Calculated properties

FrRbSe2S2 in C2/m by HSE12s (remark: doubtful: it includes the strain energy of another functional's geometry) -> mixing enthalpy with respect to C2/m FrRbSe4 and C2/m FrRbS4 25.55 meV per atom